DFT results

Q: What does PET-OMat-S (machine-learned potential) give for PdAuPtSn$_2$ in P3m1?
A: The C$_{44}$ is 6.43 GPa, the ν (Hill average) is 0.443, the longitudinal wave velocity of the polycrystalline aggregate is 3.228 km/s, the S-wave velocity of the polycrystalline material is 1.029 km/s and the Debye temperature (elastic) is 128.1 K.

Task: estimate the MACE-MPA-0 (machine-learned potential) result for KLi$_4$CuO$_2$Se in P4/mmm.
Answer: C$_{44}$ 9.34 GPa and ν (Hill average) 0.346

Task: estimate the SevenNet-l3i5 (machine-learned potential) result for Pd$_3$Co$_2$CuIn$_6$ in R$\bar{3}$.
Answer: C$_{44}$ 40.59 GPa and ν (Hill average) 0.431

Task: estimate the PET-OMat-S (machine-learned potential) result for NbSbO$_5$ in P4/n.
Answer: C$_{44}$ 36.13 GPa, ν (Hill average) 0.191, longitudinal wave velocity of the polycrystalline aggregate 4.486 km/s, S-wave velocity of the polycrystalline material 2.773 km/s and Debye temperature (elastic) 374.5 K

Task: estimate the Stillinger-Weber (force field) result for HgZn$_4$Te$_5$ in R3m.
Answer: C$_{44}$ 16.23 GPa, ν (Hill average) 0.333, longitudinal wave velocity of the polycrystalline aggregate 3.463 km/s, S-wave velocity of the polycrystalline material 1.735 km/s and Debye temperature (elastic) 187.8 K

Task: estimate the MACE-MPA-0+D3(BJ) (machine-learned potential) result for K$_2$Ca$_2$SbAs in P4mm.
Answer: C$_{44}$ 7.58 GPa, ν (Hill average) 0.299, longitudinal wave velocity of the polycrystalline aggregate 3.865 km/s, S-wave velocity of the polycrystalline material 2.068 km/s and Debye temperature (elastic) 212.5 K

Task: estimate the PET-MAD-S 1.6 (machine-learned potential) result for Y$_2$TeS in P6$_3$/mmc.
Answer: C$_{44}$ 60.33 GPa, ν (Hill average) 0.248, longitudinal wave velocity of the polycrystalline aggregate 4.774 km/s, S-wave velocity of the polycrystalline material 2.764 km/s and Debye temperature (elastic) 312.5 K

Q: What does PET-OMat-S (machine-learned potential) give for Zn2LaInSi in I4mm?
A: The C$_{44}$ is 19.45 GPa, the ν (Hill average) is 0.336, the longitudinal wave velocity of the polycrystalline aggregate is 3.925 km/s, the S-wave velocity of the polycrystalline material is 1.952 km/s and the Debye temperature (elastic) is 235.8 K.

Q: What does PET-MAD-S 1.6 (machine-learned potential) give for Ga$_3$Al$_3$B$_2$As$_8$ in R3m?
A: The C$_{44}$ is 44.86 GPa, the ν (Hill average) is 0.235, the H$_V$ (empirical estimate) is 7.470 GPa, the longitudinal wave velocity of the polycrystalline aggregate is 5.564 km/s, the S-wave velocity of the polycrystalline material is 3.276 km/s and the Debye temperature (elastic) is 394.9 K.

Q: What does DFT (PBEsol) give for chalcopyrite CuBS$_2$?
A: The C$_{44}$ is 84.31 GPa, the highest Γ-point phonon frequency of the simulation cell is 658.1 cm-1, the ν (Hill average) is 0.275, the longitudinal wave velocity of the polycrystalline aggregate is 7.215 km/s, the S-wave velocity of the polycrystalline material is 4.018 km/s and the Debye temperature (elastic) is 555.6 K.

Q: What does Stillinger-Weber (force field) give for Hg$_5$SeTe$_4$ in I$\bar{4}$m2?
A: The C$_{44}$ is 18.32 GPa, the ν (Hill average) is 0.346, the longitudinal wave velocity of the polycrystalline aggregate is 2.807 km/s, the S-wave velocity of the polycrystalline material is 1.361 km/s and the Debye temperature (elastic) is 142.6 K.

Task: estimate the PET-MAD-S 1.6 (machine-learned potential) result for RbGaPH in P3m1.
Answer: C$_{44}$ 28.38 GPa, ν (Hill average) 0.234, longitudinal wave velocity of the polycrystalline aggregate 4.566 km/s, S-wave velocity of the polycrystalline material 2.692 km/s and Debye temperature (elastic) 321.2 K